First-principles data

Within HSE06 ΔSCF on r2SCAN+rVV10 geometries, a surface Al atom (bonded to 4 N; 2.4 Å below the surface's top heavy atom; one of 6 alike) of AlN(10-10), with one F on each top Al and one H on each top N (remark: its lab check passed, but had no case like this) is found to have a core-level Al 2p3/2 binding-energy shift (relative to the substrate's own line) of 0.21 eV. Within LAK on r2SCAN geometries, an O atom (bonded to 2 In and 2 Ga; 3.11 Å from the defect) at an O vacancy (charge +2; the missing O was bonded to 1 In, 1 Ga and 2 Zn; nearest metals Zn at 1.6 Å, In at 2.3 Å, Zn at 2.3 Å, Ga at 2.7 Å and In at 3.4 Å) in a-InGaZnO$_{4}$ obtained at a quenching rate of 270 K ps⁻¹ (remark: such values missed their lab check; a learned potential made the glass; the sign means little, as η is near 1) is found to have a quadrupole coupling C_Q of ¹⁷O of 1.75 MHz. H_i near the a-HfO$_{2}$/a-InGaZn$_{4}$O$_{7}$ interface (site in a-HfO$_{2}$ at 4.7 Å from interface no. 1, bound to 1 O in the +1 state and to 3 Hf in the -1 state, Fermi energy at the a-InGaZn$_{4}$O$_{7}$ valence band edge, vs. H$_{2}$ molecules) was studied in r2SCAN (remark: one site in one model; not checked against measurements), where its formation energy (charge +1) equals -2.90 eV and its formation energy (charge -1) equals 3.20 eV. Within rev-vdW-DF2, CHC(C)OH* dissociation to CHC(C)O* + H* at the (211) surface of iridium (remark: this method missed its lab check) is found to have an activation barrier from the adsorbed reactant of 0.71 eV.